Computed values

the gas-phase dissociative electron attachment e⁻ + Ir(thd)(CO)2 → Ir(CO)2⁻ + thd, thd: 2,2,6,6-tetramethyl-3,5-heptanedionato by ωB97M-V//ωB97X-D3(BJ) (remark: not checked against measurements) -> thermochemical threshold Eth(0 K) 2.87 eV
chlorine-terminated Si(110) surface, neutral Sn atom on Si's site, A = 1.25 nm² per surface cell by rev-vdW-DF2//r²SCAN+rVV10 (remark: r2SCAN+rVV10 missed its lab check; includes the strain of a crowded layer) -> energy change on moving the atom from the sixth layer to the top layer 0.13 eV, segregation energy from the sixth atomic layer to the second atomic layer, negative if favourable -0.08 eV, ΔE_seg(L6→L3), negative for favourable segregation -0.06 eV, fourth-layer segregation energy, referenced to the sixth layer, negative if favourable -0.04 eV
polar orthorhombic (space group No. 29) ZrO2 with Sc on 6.25% of cation sites, compensating V_O on 1.56% and uncompensated V_O on 3.12% of O sites, σ = 0, Zr30Sc2O61 SQS (one configuration), monodomain, direction 1 = longest axis, direction 3 = +P defined from the fluorite structure by r²SCAN (remark: not checked against measurements) -> e33 -1.67 C/m², e31 -1.50 C/m², e32 -1.64 C/m², e15 -0.21 C/m², e24 0.69 C/m²
amorphous SiO2 with 4.1 OH per nm², reaction [C2H3O2]* + Mo(cht)(CO)3 → [C2H3O2]Mo(cht)(CO)2* + CO (Mo(cht)(CO)3 = tricarbonyl(cycloheptatriene)molybdenum) at a full inhibitor layer of acetic acid (bound by AcOH + OH* → C2H3O2* + H2O; 3.4 per nm²), 1.45 nm² cell, gas at 10 Pa by transition-state theory on HSE06-D3(BJ)//r²SCAN+rVV10 (remark: not checked against measurements; one patch of a glass that a learned potential made; the slab has a lower form; with estimated vibrations) -> Arrhenius activation energy for desorption of the gaseous product at 250 °C 0.20 eV, log10 of the desorption rate constant of the gaseous product in s⁻¹ at 250 °C 11.6